DFT results

Q: What does PBE0-D3(BJ) give for the gas-phase reaction B(OiPr)3 + NH3 → B(NH2)(OiPr)2 + iPrOH (remark: not checked against measurements; the barrier from the reactants' complex may be much higher)?
A: The activation enthalpy at 298 K (one step, from separated reactants) is 97.3 kJ/mol and the activation entropy at 298 K and 1 bar (one step, from separated reactants) is -157 J/(mol K).

Task: estimate the DFT-r2SCAN result for S on O's site in monoclinic HfO2 in P21/c (charge 0, on the O site with 3 Hf at 2.04 to 2.14 Å) (remark: such values missed their lab check).
Answer: initial-state O 1s binding-energy shift from the perfect crystal (one atom 2.7 Å from the defect's centre, the lower in value of 2 sorts there) -0.15 eV, initial-state O 1s binding-energy shift from the perfect crystal (one atom 2.7 Å from the defect's centre, the higher in value of 2 sorts there) -0.05 eV, initial-state O 1s binding-energy shift from the perfect crystal (one atom 2.8 Å from the defect's centre, the lower in value of 2 sorts there) -0.18 eV, initial-state O 1s binding-energy shift from the perfect crystal (one atom 2.8 Å from the defect's centre, the higher in value of 2 sorts there) -0.06 eV, initial-state O 1s binding-energy shift from the perfect crystal (one atom 2.9 Å from the defect's centre) 0.03 eV and initial-state O 1s binding-energy shift from the perfect crystal (mean over 2 atoms 3.0 Å from the defect's centre, the lower in value of 2 sorts there) -0.08 eV

Task: estimate the rev-vdW-DF2 result for splitting of chemisorbed Al(CH3)3Cl into adsorbed Al(CH3)3 and a chlorine adatom on Al-terminated RuAl(100) (remark: this method puts whole depositions too far uphill; an adsorbate has partly split).
Answer: reaction energy (each species adsorbed separately) -0.07 eV

Q: What does LAK + Boltzmann transport with a constant mean free path give for AlTa3C2 MAX phase (relaxed using the r2SCAN functional) (remark: the same calculation in r2SCAN missed its lab check)?
A: The apparent carrier density from the size of the mean Hall coefficient at 295 K is 0.555 ×10²² cm⁻³ and the Hall mobility at 295 K per nm of mean free path is 1.28 cm²/(V s).

Task: estimate the B2GP-PLYP-D3(BJ)//ωB97X-D3(BJ) result for the gas-phase dissociative ionization e⁻ + PHMe → PH⁺ + CH3 + 2 e⁻ (remark: not checked against measurements).
Answer: thermochemical threshold energy at 0 K 12.84 eV

Task: estimate the LAK + Boltzmann transport with a constant relaxation time result for K2SrIn7 in Cmcm (r2SCAN structure, axes a < b < c) (remark: the same calculation in r2SCAN missed its lab check on Hall coefficients for a constant mean free path).
Answer: ordinary weak-field Hall coefficient at 295 K (negative if electron-like) (field along a) -4.67 ×10⁻¹⁰ m³/C, ordinary weak-field Hall coefficient at 295 K (negative if electron-like) (field along b) 13.5 ×10⁻¹⁰ m³/C, ordinary weak-field Hall coefficient at 295 K (negative if electron-like) (field along c) 15.8 ×10⁻¹⁰ m³/C and ordinary weak-field Hall coefficient at 295 K (negative if electron-like) (averaged over directions) 8.21 ×10⁻¹⁰ m³/C

Q: What does DFT-r2SCAN give for Y on Ni's site in NiSi2 in Fm-3m (remark: not checked against measurements)?
A: The relaxation volume is 23.4 Å³, the slope of the formation energy with tensile biaxial strain in the (001) plane is -145 meV/% and the slope of the formation energy with tensile strain under uniaxial stress along [100] is -43 meV/%.

Q: What does r2SCAN+rVV10 with HSE06 band edges give for carbon at an interstitial site (C_i) in 2H-tungsten(IV) selenide in P63/mmc, #194 (remark: a lower state may be missing; a charge may not be stable)?
A: The transition level above valence band (+1/0) is 0.00 eV and the transition level below conduction band (+1/0) is 1.50 eV.

Task: estimate the HSE06 on r2SCAN geometries result for an O atom (bonded to 3 In and 1 Zn at 1.99 to 2.31 Å) in a-InGaZnO (In:Ga:Zn = 5:1:6) (non-defective cell, melt-quench realization 2) (remark: such values missed their lab check; a learned potential made the glass).
Answer: quadrupole coupling C_Q of ¹⁷O -2.51 MHz

Task: estimate the LC-ωPBE-D3(BJ)/SMD//B3LYP-D4 result for the aqueous cleavage of the In-O bond of In(OH)2(H2O)-OGa(OH)2(H2O) (a cluster model of an oxide of In, Ga, Zn or Sn, such as IGZO or ITO) by HF (3 additional explicit water molecules, 1 M etchant, pathway in which the metal first binds the incoming group) (remark: this method missed its lab check; the metal has fewer neighbors than in many solids, so may react far more easily than its film; the metal may hold too few waters; ωB97M-V's barriers on metals are below measured ones; forms with a further bridge, which can be much lower, were left out).
Answer: Gibbs energy barrier at 25 °C (largest rise from the reactants or any minimum reached first) 39.3 kJ/mol and log10 of the Eyring rate per bond in s⁻¹ (25 °C, 1 mol/L of etchant) 5.9

Q: What does scalar-relativistic CCSD(T) give for an isolated pair of neutral He and Ti atoms (lowest electronic state found, classical scattering by the repulsive part of the potential, by centre-of-mass energy) (remark: not checked against measurements)?
A: The momentum-transfer cross section (at 100 eV) is 1.24 Å², the momentum-transfer cross section (at 300 eV) is 0.575 Å², the momentum-transfer cross section (at 1000 eV) is 0.215 Å² and the momentum-transfer cross section (at 3000 eV) is 0.0674 Å².

Task: estimate the DFT-r2SCAN result for an In atom (bonded to 6 O; to 7 O without the defect; 3.97 Å from the defect) at interstitial H (charge -1; as H on metal; nearest metals In at 1.8 Å, In at 2.1 Å, In at 3.1 Å, In at 3.5 Å and In at 3.7 Å) in amorphous indium-gallium oxide (3:1 In:Ga) (remark: not checked against measurements; a learned potential made the glass; usually not the lowest form at this charge; without the cell's charged background, about 0.2 eV higher per unit of positive charge; with the core hole its sign may differ).
Answer: initial-state In 1s binding-energy shift (relative to its element's mean in the defect-free film) -0.34 eV and initial-state In 1s binding-energy shift (relative to the same atom without the defect) -0.33 eV

Q: What does r2SCAN+rVV10 give for a 3-atom Rh cluster on TiN(111) terminated by a complete O layer at the positions of the next N layer (remark: an idealized termination; this method missed its lab check; reactions weren't searched for, so a lower one may exist)?
A: The energy of a form that breaks surface bonds, relative to the lowest intact form is -0.33 eV.

Q: What does rev-vdW-DF2 give for Ta_Hf in free-standing monolayer 1T-HfS2 (remark: a lower bound, as the guest's own compounds aren't counted; not checked against measurements)?
A: The formation energy when neutral (Hf-rich, with Ta from bcc Ta) is 2.16 eV and the formation energy when neutral (S-rich, with Ta from bcc Ta) is -2.55 eV.

Task: estimate the r2SCAN+rVV10 result for Hf0.5Zr0.5O2 (polar orthorhombic Pca2₁) doped with Sr on 9.38% of the cation sublattice and charge-balanced by vacancies on 4.69% of O sites (relaxed lattice parameters and positions (zero stress), one Zr15Hf14Sr3O61 SQS, no configurational averaging).
Answer: density 7.674 g/cm³ and effective polar phonon frequency 283 cm-1

Q: What does B2GP-PLYP-D3(BJ)//ωB97X-D3(BJ) give for gaseous AsCl2(NHMe) (name: dichloro(methylamino)arsine) (remark: not checked against measurements)?
A: The vertical ionization energy is 9.80 eV, the adiabatic electron affinity is 1.41 eV and the anion vertical detachment energy is 2.88 eV.

Task: estimate the RPBE//r2SCAN+rVV10 result for the reaction OH(surface) + HCl(g) → Cl(surface) + H2O(g) on rearranged form of amorphous SiO2 with OH, after replacing 2.8 OH per nm² by Cl (1.45 nm² cell) (remark: not checked against measurements; a rebuilt layer, which a real surface needn't reach; one patch of a glass that a learned potential made).
Answer: mean reaction energy (from zero up to this coverage) 0.16 eV and mean reaction energy (from 1.4 per nm² up to this coverage) 0.20 eV

Q: What does RPBE//r2SCAN+rVV10 give for the reaction HF(g) → F(surface) + 1/2 H2(g) on copper (110) surface, bare before adsorption, with 16.7 × 10¹⁴ F atoms/cm² adsorbed (0.72 nm² supercell) (remark: r2SCAN+rVV10 missed its lab check; a rebuilt layer, which a real surface needn't reach)?
A: The mean reaction energy (from zero up to this coverage) is 0.35 eV.

Q: What does rev-vdW-DF2 give for SiCl4 adsorbed on Si-terminated PtSi(011) (axes b < a < c) precovered with 15.8 Si per nm² (supercell area of 1.58 nm²) (remark: this method missed its lab check on clean surfaces; the search may have missed a lower arrangement of the layer)?
A: The adsorption energy (negative if bound) is -0.44 eV and the change in adsorption energy from the clean surface (positive if weaker) is -0.05 eV.

Q: What does ωB97M-V//ωB97X-D3(BJ) give for gaseous RuI2(CO)4 (name: tetracarbonyldiiodoruthenium)?
A: The ground-state spin multiplicity is 1.

Task: estimate the r2SCAN+rVV10 result for the reaction Cl(g) → Cl(surface) on initially bare Ag(111), after adsorbing 13.9 Cl per nm² (0.86 nm² cell) (remark: this method missed its lab check; a rebuilt layer, which a real surface needn't reach).
Answer: mean reaction energy (from zero up to this coverage) -2.83 eV

Q: What does ωB97M-V//ωB97X-D3(BJ) give for the gas-phase dissociation SiMeBr3⁻ → SiMeBr2⁻ + Br (remark: not checked against measurements)?
A: The dissociation energy at 0 K is 2.19 eV.

Task: estimate the r2SCAN+rVV10 result for atomic hydrogen adsorbed on the clean (0001) facet of Ru (at an adsorbate coverage of 0.99 per square nanometre).
Answer: net Bader charge on the adsorbate -0.29 e, work function change on adsorption 0.00 eV and magnitude of the adsorbate's Hirshfeld spin moment 0.00 μB

Task: estimate the RPBE result for a single Ta adatom at a close-packed step on the W(110) surface (remark: the same calculation in r2SCAN+rVV10 missed its lab check on metal adatoms).
Answer: adsorption energy at the step's foot, from the free atom (negative if bound) -7.455 eV

Q: What does DFT-PBEsol give for tetragonal Hf0.5Zr0.5O2:Ce (P42/nmc, Ce at 6.25% of cations) (epitaxially strained to the (001) plane of the polar phase at -1% biaxial strain, in its own lowest-energy orientation, single Hf15Zr15Ce2O64 SQS) (remark: the same calculation in r2SCAN+rVV10 missed its lab check)?
A: The mean static permittivity (at fixed strain) is 53.7, the static permittivity normal to the film (at fixed strain, with its fourfold axis in the film's plane) is 72.7, the lowest principal static permittivity (at fixed strain) is 20.4, the middle principal static permittivity (at fixed strain) is 67.1 and the highest principal static permittivity (at fixed strain) is 73.6.

Task: estimate the r2SCAN+rVV10 result for the reaction Si-O + HCl → Si-Cl + H-O of one molecule with one Si-O bond in OSG network (SiCOH) of composition Si22C22O33H66 with as many CH3 groups as silicon atoms (for one representative 1.61 Å Si–O bond, attacked Si coordinated by 3 O and 1 C, leaving O by 2 Si, Si–O–Si angle 149°) (remark: this method missed its lab check on reaction energies; the glass is a bond-switching model).
Answer: reaction energy (from the free gas and the empty glass, negative if favourable) 0.42 eV

Task: estimate the HSE06 ΔSCF on r2SCAN+rVV10 geometries result for a Cl atom (bonded to Hf; accepting an H bond from O; one of 4 alike) of intact adsorbed HfCl4 on hydroxylated alpha-phase Al2O3 (0001) with 15.3 × 10¹⁴ bridging OH groups per cm² (surface concentration Γ = 0.73 nm⁻²) (remark: not checked against measurements).
Answer: core-level Cl 2p3/2 binding-energy shift (relative to Cl bonded to Hf in gaseous HfCl4) -4.06 eV

Task: estimate the transition-state theory on rev-vdW-DF2//r2SCAN+rVV10 result for Mo(CO)6 adsorbed on a full inhibitor layer of butylamine (bound by BuNH2 → C4H10N* + ½ H2; 5.9 per nm²) on clean Mo(110) (supercell area 1.54 nm², p_gas = 10 Pa) (remark: not checked against measurements; with estimated vibrations).
Answer: log10 of the equilibrium fractional coverage by the intact molecule, ignoring reactions (250 °C) -10.4

Q: What does r2SCAN+rVV10 give for zinc blende ZnO co-doped with 4.17% Li and 4.17% Ga on the cation sites (relaxed lattice parameters and positions (zero stress), one Zn44Li2Ga2O48 SQS, no configurational averaging)?
A: The effective coordination number of Zn is 4.0, the mean bond length of Zn is 1.964 Å, the effective coordination number of Ga is 4.0, the mean bond length of Ga is 1.860 Å, the effective coordination number of Li is 3.9 and the mean bond length of Li is 1.952 Å.

Task: estimate the rev-vdW-DF2//r2SCAN+rVV10 result for EtSH adsorbed on Ge(100)-(2×1), with one OH and one H on each dimer, and every OH on the same side of the row (coverage 0.78 per nm², intact) (remark: not checked against measurements).
Answer: adsorption energy (negative if bound) -0.59 eV

Task: estimate the PBE0-D3(BJ)//ωB97X-D3(BJ) result for the gas-phase reaction MoOF4 + B(OH)(OSiH3)2 → Mo(OB(OSiH3)2)(OH)F4 (second reactant: a molecular model of boron's hydroxyl; surface modeled: silica) (remark: not checked against measurements).
Answer: reaction enthalpy at 298 K 28.2 kJ/mol

Q: What does ωB97M-V//PBE0-D3(BJ) give for the gas-phase reaction Hf(NHMe)4 → Hf(NHMe)3 + NHMe (remark: not checked against measurements)?
A: The bond dissociation enthalpy at 298 K is 411.2 kJ/mol, the Gibbs energy of reaction at 298 K and 1 bar is 359 kJ/mol, the Gibbs energy of reaction at 500 K and 1 bar is 322 kJ/mol and the Gibbs energy of reaction at 700 K and 1 bar is 286 kJ/mol.